DFT results

We ran SCAN on ZnCdO2 (P4/mmm) (+3.6% biaxial strain in the (100) plane) and found that its N(E) within ~0.2 eV of EF is 0.064 states/eV per atom, its total energy per atom referenced to zero strain is 21.52 meV/atom and its mean in-plane stress σ∥ (positive = tensile) is 8.174 GPa.
We ran DFT (r2SCAN) on tetragonal AlCu (P4/nmm) (on the lattice of NiCu) and found that its N(E) within ~0.2 eV of EF is 0.317 states/eV per atom and its mean carrier speed at the Fermi energy is 8.696 10⁵ m/s.
When hexagonal ScBN2 (P-6m2) is calculated with DFT (r2SCAN), the N(E) within ~0.2 eV of EF is 0.329 states/eV per atom and the mean carrier speed at the Fermi energy is 1.919 10⁵ m/s.
We ran WC on Pd and found that its N(E) within ~0.2 eV of EF is 2.129 states/eV per atom and its mean carrier speed at the Fermi energy is 2.971 10⁵ m/s.
When Au (Im-3m) is calculated with DFT (PBEsol), the N(E) within ~0.2 eV of EF is 0.281 states/eV per atom, the mean carrier speed at the Fermi energy is 14.07 10⁵ m/s, the elastic stiffness c11 is 168.7 GPa, the elastic stiffness c12 is 178.7 GPa and the elastic stiffness c44 is 72.82 GPa.
We ran AM05 on Si5C3 (Pm) (+2% uniaxial strain along [100], other dimensions held) and found that its N(E) within ~0.2 eV of EF is 0.141 states/eV per atom.
When tetragonal MgSc2Ga2 (P4/mbm) is calculated with DFT (PBEsol), the N(E) within ~0.2 eV of EF is 0.714 states/eV per atom.
When MoReS2Te2 (P3m1) is calculated with DFT (LDA), the N(E) within ~0.2 eV of EF is 0.432 states/eV per atom.